Calculated properties

Q: What does r2SCAN meta-GGA give for Al substituting for Ni at the coincidence interface of NiAl(110) with Si-terminated 3C-SiC(111) (one antisite atom per 1.16 nm², matched at 10:14 surface cells, rotated by 10.9°, SiC strained by 1.4% and -0.6%) (remark: not checked against measurements; an idealized interface, with no sites tried inside the SiC; a lower, rearranged form isn't counted; a lower, rearranged form on a fracture surface isn't counted)?
A: The antisite segregation energy to the free NiAl fracture surface relative to a substitutional site in bulk NiAl (negative if bound) is -1.21 eV.

Q: What does r2SCAN meta-GGA give for substitutional Al on the Ni site at the NiAl(110)/Ru(0001) coincidence interface (0.93 nm² per antisite atom, 8:15 coincidence of surface unit cells, 30° in-plane rotation, strain in Ru of -0.2% and -2.2%) (remark: not checked against measurements; an idealized interface, with no sites tried inside the Ru; the conductor would break within itself first)?
A: The antisite segregation energy to the free NiAl fracture surface relative to a substitutional site in bulk NiAl (negative if bound) is -1.21 eV.

Q: What does r2SCAN meta-GGA give for S substituting for Ni at the coincidence interface of NiAl(110) with bcc Ta(110) (one solute atom per 0.70 nm², matched at 2:3 surface cells, rotated by 0°, Ta strained by 0.1% and 0.1%) (remark: not checked against measurements; an idealized interface, with no sites tried inside the Ta; the conductor would break within itself first)?
A: The free-surface segregation energy from a substitutional site in bulk NiAl (negative if bound) (solute on the Ta fracture surface) is -5.23 eV.